* VCr2Mn (space group F-43m), (110) surface, 4.0 Å film: r²SCAN (remark: doubtful) density of states N(E) averaged over approximately EF ± 0.2 eV 0.718 states/eV per atom, spin polarization around the Fermi energy -57.81 %, largest single-site spin moment (m_max) 3.498 Bohr magnetons
* half-Heusler MnPtSn (space group F-43m): SevenNet-l3i5 (machine-learned potential) longitudinal wave velocity of the polycrystalline aggregate 3.647 km/s, vt (polycrystal) 1.507 km/s, θD^el 186.8 K
* Ru3Pt (space group P63/mmc), palladium at the ruthenium position, 1 in every 18 substituted: r2SCAN+SOC density of states N(E) averaged over approximately EF ± 0.4 eV 1.099 states/eV per atom
* TiNiGe (space group P31m), neutral Ge vacancy (next to 6 Ni and 3 Ti), 27-atom cell, from the pure elements: r²SCAN E_form 2.26 eV
* BaCa2LaCu (space group P4/mmm), neutral vacancy on the barium sublattice, supercell of 30 atoms: HSE density of states N(E) averaged over approximately EF ± 0.4 eV 0.877 states/eV per atom
* HHgOF (space group Pmn21): r²SCAN ΔHf -1.09 eV per atom
* AuCuGa2O4 (space group P-6m2), (11-20) surface, 6.0 Å film: r²SCAN mean nearest-neighbor separation 1.885 Å, geometric slab thickness excluding atomic radii 4.665 Å, closest atom–atom distance 1.831 Å
* Ho2CF2, (11-20)-oriented slab, thickness ≈ 7 Å, Y substituted for the outermost Ho: GGA-PBEsol net magnetic moment μ 0.80 Bohr magnetons per atom
* ZrTiNb2N4 (space group P3m1), neutral Ti vacancy, 32-atom cell, from the pure elements: HSE (remark: doubtful: it includes the strain energy of another functional's geometry) E_form 4.16 eV
* Hf2ZrTaS8 (space group C2/m): rVV10 lowest zone-centre optic mode frequency (negative when imaginary) 57.49 1/cm
* Pd8CuIn2, (100)-oriented slab, ~13 Å thick, indexed on the ordered crystal's axes: r²SCAN work function 4.43 eV
* ε-FeSi (space group P213), lithium at the silicon position, 1 in every 16 substituted: optB88-vdW (remark: doubtful: it includes the strain energy of another functional's geometry) substitutional energy 1.21 eV
* RhPtNiGa (space group F-43m): PBEsol+DMFT largest screened d-shell local moment in the paramagnetic phase 0.662 Bohr magnetons, largest instantaneous d-shell moment m_inst 1.179 Bohr magnetons
* Ge2SSe (space group P21/c), 2D sheet, 1 ML: HSE12 electron affinity 3.05 eV
* monoclinic Ga2S3 (space group Cc), tellurium at the sulfur position (site 2 of 3), 1 in every 18 substituted: DD-RSH-CAM calculated largest spacing between adjacent energy levels near the Fermi level 2.518 eV, calculated gap between the highest occupied and lowest unoccupied levels 2.518 eV [experiment: undoped Ga2S3 (Cc): band gap 3.2 eV]
* WTi2SiC4 (space group Pm), Ge substituting for C (next to 1 Si, 2 Ti and 1 W), 1 in 16: GGA-PBEsol density of states N(E) averaged over approximately EF ± 0.4 eV 0.361 states/eV per atom
* Ca4GaSb (space group P4/mmm), neutral Ga-on-Sb antisite, 24-atom cell, from the pure elements: PET-MAD-S 1.6 (machine-learned potential) E_form 2.48 eV
* ZrSHBr, neutral S-on-Br antisite in a sheet, 48-atom cell, from the pure elements: GGA-PBEsol E_form 1.06 eV
* ScAlN2 (space group Pmc21), mercury at the aluminum position, 1 in every 8 substituted: HSE calculated largest spacing between adjacent energy levels near the Fermi level 2.146 eV, calculated gap between the highest occupied and lowest unoccupied levels 0.141 eV, net spin magnetization integrated over the cell 1 Bohr magnetons, largest single-site spin moment (m_max) 0.273 Bohr magnetons
* La2AgCu (space group Pmn21), (010) surface, 22.4 Å thick film: HSE12 (remark: doubtful: it includes the strain energy of another functional's geometry) γ_surf 0.95 J m⁻²
* NaCl-type RaO, (110) surface, 16.0 Å thick film: N12-SX calculated electronic band gap 1.92 eV
* Pd5Se2 (space group P-1), iodine at the selenium position, 1 in every 8 substituted: HSE density of states N(E) averaged over approximately EF ± 0.4 eV 0.420 states/eV per atom
* GaAl2PSb2 (space group Cm), neutral vacancy on the antimony sublattice, 30-atom simulation cell, with respect to the elemental phases: r2SCAN+rVV10 (remark: doubtful: it includes the strain energy of another functional's geometry) E_form 3.40 eV
* Mo2S2SeTe, phosphorus at the sulfur position (site 1 of 2) in a sheet, 1 in every 12 substituted: HSE calculated largest spacing between adjacent energy levels near the Fermi level 1.489 eV, calculated gap between the highest occupied and lowest unoccupied levels 0.000 eV